Calculations on cubic Ta₂WIr [Fm3̄m, No. 225] with SevenNet-0 (machine-learned potential) yield a ΔHf of -0.4 eV atom⁻¹.
With AM05+SOC, we obtain for cubic MgSc₂Ir [Fm3̄m, No. 225] a ΔHf of -0.5 eV atom⁻¹.
With DFT-HSE06, we obtain for hexagonal Ti₆AgSb₂ [P6̄2m, No. 189] a ΔHf of -0.3 eV atom⁻¹.
Calculations on monoclinic Sr₃PN [Cm, No. 8] with BLYP (remark: doubtful: it includes the strain energy of another functional's geometry) yield a ΔHf of -1.0 eV atom⁻¹.
With DFT-PBEsol, we obtain for orthorhombic In₃AlAs₂Sb₂ [Pmm2, No. 25] a ΔHf of -0.1 eV atom⁻¹.
Calculations on tetragonal BaIn₂Se₄ [I422, No. 97] with BEEF-vdW yield a ΔHf of -1.0 eV atom⁻¹.
Calculations on rhombohedral Ga₄AlAs₃Sb₂ [R3m, No. 160] with DFT (LDA) yield a ΔHf of -0.2 eV atom⁻¹.
With DFT-PBEsol, we obtain for tetragonal LaSc₂In₂Ga [I4/mmm, No. 139] a ΔHf of -0.5 eV atom⁻¹.
With r²SCAN+D3(BJ)-ATM, we obtain for orthorhombic Rb₂Li₂ZnCdSe₄ [C222, No. 21] a ΔHf of -1.3 eV atom⁻¹.
With DFT-PBEsol, we obtain for hexagonal NaBC [P6₃/mmc, No. 194] a ΔHf of 0.0 eV atom⁻¹.
Calculations on hexagonal CaScB₄ [P6/mmm, No. 191] with RPA@r²SCAN yield a ΔHf of -0.5 eV atom⁻¹.
Calculations on hexagonal HfNiC [P6̄2m, No. 189] with DFT (LDA) (remark: doubtful: it includes the strain energy of another functional's geometry) yield a ΔHf of -0.4 eV atom⁻¹.
Calculations on tetragonal BaRh₂GaAs [I4mm, No. 107] with DFT-r2SCAN yield a ΔHf of -0.9 eV atom⁻¹.
With DFT-PBEsol, we obtain for orthorhombic SrAuGa₂Sn [Imm2, No. 44] a ΔHf of -0.5 eV atom⁻¹.
Calculations on rhombohedral In₃Al₂As₅ [R3m, No. 160] with PET-OMat-S (machine-learned potential) yield a ΔHf of -0.3 eV atom⁻¹.
With MACE-MPA-0 (machine-learned potential), we obtain for tetragonal Fe₃Zn [P4/mmm, No. 123] a ΔHf of 0.1 eV atom⁻¹.
With DFT-PBEsol, we obtain for SrIrGa3 [I4mm] a ΔHf of -0.5 eV atom⁻¹.
With DFT (LDA), we obtain for tetragonal Ti₃AlN [P4/mbm, No. 127] (remark: doubtful: it includes the strain energy of another functional's geometry) a ΔHf of -1.2 eV atom⁻¹.
Calculations on RhPt [Pm-3m] with optB88-vdW yield a ΔHf of 0.2 eV atom⁻¹.
Calculations on hexagonal HfNbAsP [P6₃mc, No. 186] with DFT-PBEsol yield a ΔHf of -1.0 eV atom⁻¹.
With BEEF-vdW, we obtain for TaNbMo8 [P-1] a ΔHf of -0.1 eV atom⁻¹.
With DFT (LDA), we obtain for tetragonal Cs₂NaLiSe₂ [P4̄m2, No. 115] a ΔHf of -1.2 eV atom⁻¹.
Calculations on monoclinic Na₂Ni₂PdSe₄ [C2/m, No. 12] with DFT-HSE06 yield a ΔHf of -0.8 eV atom⁻¹.
Calculations on Sr2CaAu [Amm2] with PET-OMat-S (machine-learned potential) yield a ΔHf of -0.4 eV atom⁻¹.
Calculations on tetragonal Au₂AgAl [P4/mmm, No. 123] with PET-MAD-S 1.6 (machine-learned potential) yield a ΔHf of -0.2 eV atom⁻¹.
Calculations on cubic Ca₆Ge₂O [Fm3̄m, No. 225] with PBEsol+D3(BJ) (remark: doubtful: it includes the strain energy of another functional's geometry) yield a ΔHf of -1.1 eV atom⁻¹.
Calculations on tetragonal ZrIr₂Ga [P4/mmm, No. 123] with DFT-PBEsol yield a ΔHf of -0.7 eV atom⁻¹.
With DFT-r2SCAN, we obtain for orthorhombic ZrSi₃C₄ [Amm2, No. 38] a ΔHf of -0.1 eV atom⁻¹.
With DFT-PBEsol, we obtain for NbWTiC3 [Amm2] a ΔHf of -0.2 eV atom⁻¹.
With SevenNet-0 (machine-learned potential), we obtain for tetragonal Zr₂TiHfN₄ [I4/mmm, No. 139] a ΔHf of -1.7 eV atom⁻¹.
Calculations on HfTaNbSi6 [P2] with WC yield a ΔHf of -0.6 eV atom⁻¹.
Calculations on tetragonal YRh₂PtB [P4/mmm, No. 123] with OFR2 yield a ΔHf of -0.8 eV atom⁻¹.